Q: What does LAK on r2SCAN geometries give for an In atom (neighbours O at 2.13, 2.18, 2.22, 2.25 and 2.26 Å; H at 2.06 Å; nearest metal Ga at 3.08 Å; 2.06 Å from the defect) at an O vacancy holding one H (charge 0; as H on metal; the missing O was bonded to 2 In and 1 Ga; nearest metals Ga at 1.8 Å, In at 2.2 Å, In at 2.3 Å, Ga at 3.0 Å and Ga at 3.4 Å) in amorphous InGaO_x (In/Ga = 1/2) (remark: not checked against measurements; a learned potential made the glass; the isotropic part lacks core polarization; this form is never the stable one in HSE06)?
A: The ¹¹⁵In isotropic hyperfine coupling constant is 68.9 MHz, the ¹¹⁵In A-tensor principal value (smallest by absolute value) is 61.6 MHz, the principal ¹¹⁵In hyperfine coupling constant of intermediate magnitude is 62.6 MHz and the ¹¹⁵In A-tensor principal value (largest by absolute value) is 82.6 MHz.

Task: estimate the HSE06-D3(BJ) on r2SCAN+rVV10 geometries result for one oxygen atom on suspended graphene containing a single carbon vacancy (remark: r2SCAN+rVV10 missed the one such barrier measured; the top is no saddle, but the path's highest minimum; partly strain, at r2SCAN+rVV10's lattice constant).
Answer: ETS for permeation (relative to the free atom) -7.73 eV, energy relative to ½ O2 (at the transition state for passing through) -5.05 eV and energy relative to an adatom on the pristine sheet (at the transition state for passing through) -6.13 eV

Q: What does DFT-LDA give for wz-Al0.83Sc0.17N with a cation-site Ga concentration of 50% (unstressed single-domain crystal, disorder represented by a single Ga24Al16Sc8N48 quasirandom cell) (remark: the same calculation in r2SCAN+rVV10 missed its lab check)?
A: The 33 component of the piezoelectric strain tensor d is 7.5 pm/V, the 31 component of the piezoelectric strain tensor d is -3.2 pm/V, the 15 component of the piezoelectric strain tensor d is -3.7 pm/V and the effective piezoelectric coefficient d33,f of a clamped film along c is 4.92 pm/V.

Q: What does r2SCAN on r2SCAN+rVV10 geometries give for one He atom in amorphous carbon-doped silicon oxide (SiCOH) with a methyl/Si molar ratio of one third (represented by Si30C10O55H30) (bottleneck geometry for a single cell: centre to nearest atom of the empty glass 2.08 Å, shortest guest–glass separation He···H 2.19 Å) (remark: not checked against measurements; the glass is a bond-switching model)?
A: The activation energy of permeability (peak of the lowest-barrier path across the glass, gas-phase reference) is 0.06 eV and the diffusion activation energy ED (maximum along the most favourable pathway through the glass, measured from the most stable site) is 0.07 eV.

Q: What does DFT (PBEsol) give for AlNb2C MAX phase (remark: not checked against measurements)?
A: The ρ₀λ product along a (constant mean free path approximation) is 10.0 ×10⁻¹⁶ Ω m², the (ρ₀λ)_c, constant mean free path is 36.9 ×10⁻¹⁶ Ω m² and the product of bulk resistivity and electron mean free path, averaged over current directions, with constant mean free path is 13.2 ×10⁻¹⁶ Ω m².

Q: What does r2SCAN meta-GGA give for a Ga atom (bonded to 4 O; 3.40 Å from the defect) at interstitial H (charge +1; as a hydroxyl; nearest metals Ga at 2.4 Å, Ga at 2.5 Å, Ga at 2.8 Å, Ga at 2.8 Å and In at 3.2 Å) in non-crystalline In–Ga–Zn oxide with [In]:[Ga]:[Zn] = 2:3:1 (remark: such values missed their lab check; a learned potential made the glass)?
A: The ⁷¹Ga quadrupole coupling constant (C_Q) is -27.1 MHz and the electric-field-gradient (EFG) asymmetry η is 0.69.

Task: estimate the transition-state theory on rev-vdW-DF2 with r2SCAN+rVV10's prefactor result for a single Ni adatom on bare GaN(10-10) (remark: the same calculation in r2SCAN+rVV10 missed its lab check on barriers; functionals disagree on its spin).
Answer: single-path hopping rate in the second most favourable direction at 25 °C 3.4e-13 s⁻¹, single-path hopping rate in the second most favourable direction at 100 °C 3.9e-08 s⁻¹, single-path hopping rate in the second most favourable direction at 250 °C 0.023 s⁻¹ and single-path hopping rate in the second most favourable direction at 400 °C 35 s⁻¹

Q: What does r2SCAN + Boltzmann transport with a constant mean free path give for PtSrSb (space group P-6m2) (r2SCAN-relaxed structure) (remark: not checked against measurements; without dispersion, so weakly bound layers or chains may lie too far apart)?
A: The orbital MR (B ⊥ I, Bλ = 100 T nm, three-axis average) is 0.13 %, the orbital MR (B ⊥ I, Bλ = 1000 T nm, three-axis average) is 8.3 %, the longitudinal orbital MR (three-axis average, field × mean free path = 100 T nm) is 0.034 % and the longitudinal orbital MR (three-axis average, field × mean free path = 1000 T nm) is 2.0 %.

Q: What does r2SCAN with semicore states give for the 24 Zn atoms in a-InGaZnO4 (cooling rate 3 K/ps) (quenched structure 2, no defects) (remark: such values missed their lab check; a learned potential made the glass)?
A: The absolute zinc-67 quadrupolar coupling C_Q averaged over all zinc atoms is 21.3 MHz, the mean absolute ⁶⁷Zn quadrupolar coupling constant C_Q over the 20 sites coordinated by 4 O atoms is 20.7 MHz and the mean absolute ⁶⁷Zn quadrupolar coupling constant C_Q over the 4 sites coordinated by 5 O atoms is 24.6 MHz.

Task: estimate the LAK on r2SCAN geometries result for an O atom (bonded to 2 In and 2 Zn; 3.61 Å from the defect) at interstitial H (charge -1; as a hydroxyl; nearest metals Zn at 2.5 Å, Ga at 2.5 Å, In at 2.8 Å, Zn at 2.8 Å and In at 3.0 Å) in non-crystalline In–Ga–Zn oxide with [In]:[Ga]:[Zn] = 2:2:1 (remark: such values missed their lab check; a learned potential made the glass; metals trap two of the electrons, and in HSE06 such forms are almost never as stable as charge +1).
Answer: ¹⁷O QCC (C_Q) 1.65 MHz

Task: estimate the PBE0-D3(BJ)//ωB97X-D3(BJ) result for the gas-phase oxidative addition CuCp + NH3 → CuH(NH2)Cp (remark: the same calculation in ωB97M-V missed its lab check on transition metals' reaction enthalpies; a species has a lower, rearranged form; a species is a high-lying triplet, not what would really form).
Answer: 298 K reaction enthalpy 144.6 kJ mol⁻¹

Q: What does r2SCAN+rVV10 give for the reaction Si-O + HBr → Si-Br + H-O of one molecule with one Si-O bond in Si2N2O glass (at the product geometry following scission of a representative 1.63 Å bond in a 135° Si–O–Si linkage, attacked Si originally attached to 2 O and 2 N, leaving-group O to 2 Si) (remark: a learned potential made the glass)?
A: The q_Bader(attacked Si) is 3.05 e, the q_Bader(leaving O) is -1.49 e, the net Bader charge on the reacting molecule's Br is -0.71 e and the partial charge (Bader) on the transferred H is 0.65 e.

Q: What does harmonic transition-state theory on optB88-vdW//rev-vdW-DF2 give for the reaction CCCCC* → CCC* + C2* on Al-terminated RuAl(100) (remark: the same calculation in rev-vdW-DF2 missed its lab check on barriers)?
A: The log10 of the forward rate constant in s⁻¹ at 200 °C is -3.7, the log10 of the forward rate constant in s⁻¹ at 300 °C is -0.8, the log10 of the forward rate constant in s⁻¹ at 400 °C is 1.2 and the 300 °C reverse rate constant per site at unit coverages, log10(k/s⁻¹) is 6.8.

Task: estimate the LC-ωPBE-D3(BJ)/SMD//B3LYP-D4 result for OH⁻ attack on a GeF3-SiH3 cluster representing SiGe with Ge–Si bond rupture in aqueous medium (3 additional explicit water molecules, 1 M etchant, associative mechanism) (remark: this method missed its lab check; ωB97M-V's barriers for Ge and SiGe are far above those from measured etch rates).
Answer: Gibbs free energy barrier at 25 °C (largest rise from the reactants or any preceding minimum) 160.5 kJ mol⁻¹ and base-10 logarithm of the per-bond Eyring rate in s⁻¹ at 25 °C and an etchant concentration of 1 mol L⁻¹ -15.3

Task: estimate the transition-state theory on ωB97M-V//r2SCAN+rVV10 result for HfCl4 adsorbed on a full inhibitor layer of (dimethylamino)trimethylsilane (bound by SiMe3(NMe2) + H* → SiC3H9* + C2H7N; 2.7 per nm²), less one molecule per cell, on amorphous MoO3 with 4.1 OH per nm² (a model of molybdenum's native oxide) (1.46 nm² cell) (remark: not checked against measurements; one patch of a glass that a learned potential made; with estimated vibrations).
Answer: Arrhenius activation energy of molecular desorption at 250 °C 1.18 eV, 150 °C rate constant for desorption as the intact molecule, as log10(k/s⁻¹) 2.9, 250 °C rate constant for desorption as the intact molecule, as log10(k/s⁻¹) 5.6 and 350 °C rate constant for desorption as the intact molecule, as log10(k/s⁻¹) 7.4

Task: estimate the LAK + defect scattering theory result for a substitutional Pd dopant (Pd(Ru)) in Ru (space group P63/mmc).
Answer: isotropic average of the dilute-limit defect resistivity per at.% 2.38 μΩ cm per at.%

Q: What does DFT (PBEsol) give for Hf2Si (space group I4/mcm) (remark: not checked against measurements)?
A: The ħ²ω_p² (Drude, E ∥ a) is 7.90 eV² and the c-axis Drude plasma energy squared is 23.5 eV².

Q: What does optB88-vdW//r2SCAN+rVV10 give for the reaction O-H* + WF6 → O-WF5* + HF at a full inhibitor layer of acetic acid (bound by AcOH + OH* → C2H3O2* + H2O; 3.4 per nm²) on amorphous SiO2 with 4.1 OH/nm² (simulation cell cross-section 1.45 nm²) (remark: not checked against measurements; one patch of a glass that a learned potential made; the slab has a lower form)?
A: The transition-state energy referenced to the reactants at infinite separation is 1.40 eV, the surface reaction barrier starting from the adsorbed state is 1.91 eV, the shift of the transition-state energy by the inhibitor, inhibited less uninhibited surface, each at its best site is 1.29 eV, the energy change of reaction from isolated reactants to adsorbed products is 0.50 eV and the energy of the separated products relative to the separated reactants is 0.76 eV.

Task: estimate the r2SCAN meta-GGA result for one N atom replacing one O atom in amorphous In-Ga-Zn oxide (In:Ga:Zn atomic ratio 1:4:1) (O site with O–Ga bonds of 1.83, 1.92 and 2.15 Å before defect formation, εF at the CBM, μ = ½E(N2) and ½E(O2)) (remark: a learned potential made the glass; not checked against measurements, and a related check on crystals missed; a single hole may be bound too weakly; one site in one model).
Answer: defect formation energy E^f[X^q] for q = 0 4.58 eV

Task: estimate the r2SCAN ΔSCF result for an In atom (with a share of the trapped electrons; neighbours O at 2.10, 2.22, 2.28 and 2.31 Å; nearest metal Ga at 2.90 Å; 1.8 Å from the defect) at an O vacancy (charge 0; the missing O was bonded to 3 In and 1 Ga; nearest metals Ga at 1.5 Å, In at 1.8 Å, In at 2.3 Å, In at 2.8 Å and In at 3.8 Å) in non-crystalline In–Ga–Zn oxide with [In]:[Ga]:[Zn] = 4:1:1 (remark: not checked against measurements; a learned potential made the glass).
Answer: In 3d core-level binding energy shift relative to the In average in the defect-free film -0.05 eV

Q: What does r2SCAN+rVV10 give for polar o-phase ZrO2 with Ge replacing 6.25% of the cations plane by plane, in adjacent cation planes normal to its b axis (no external stress, supercell composition Zr30Ge2O64)?
A: The mean net Bader charge of Ge is 2.50 e, the mean net Bader charge of Zr is 2.69 e and the mean net Bader charge of O is -1.34 e.

Task: estimate the ωB97M-V/C-PCM//B3LYP-D4 result for aq. H2O2 oxidation of SiH3-SnH3 (Si-Sn bond, SiGeSn cluster model) (extra explicit H2O: 3, etchant: 1 mol/L, reaction type: multistep oxidation) (remark: this method missed its lab check).
Answer: ΔG(separated reactants → reactant complex) at 25 °C 41.6 kJ mol⁻¹, first-step Gibbs energy barrier relative to the infinitely separated reactants (Si–O bond making, Si–Sn bond breaking and H transfer, 25 °C) 100.7 kJ mol⁻¹, ΔG(separated reactants → intermediate) at 25 °C, with the bond cleaved and a new substituent on the central atom 91.5 kJ mol⁻¹, Gibbs energy of the second transition state relative to the separated reactants (Sn-O forms, O-O breaks and 2 H transfers, 25 °C) 121.7 kJ/mol and ΔGPC relative to isolated reactants (T = 25 °C) -413.1 kJ mol⁻¹

Task: estimate the r2SCAN+rVV10 result for the etch step CHF3(g) → CHF2 (on 1 O and 2 Sr) + F (on 4 Sr and 1 Ti) (CHF3 breaking its C-F bond) on (001)-oriented tetragonal SrTiO3 with a clean SrO-terminated surface (1.21 nm^2 surface supercell).
Answer: ZPVE correction to ΔE_rxn (product relative to separated reactants) -0.02 eV

Task: estimate the r2SCAN meta-GGA result for Na interstitial in a-Si2N2O (charge state +1, averaged over cells) (remark: a learned potential made the glass; the guest binds to a flaw of the glass in some cells).
Answer: Bader charge on the sodium (Na) atom before migration 0.90 e, total magnetisation at the starting point of the migration path 0 Bohr magnetons, Na nearest-neighbor distance before migration 2.28 Å and host strain energy at the start of the migration path 0.29 eV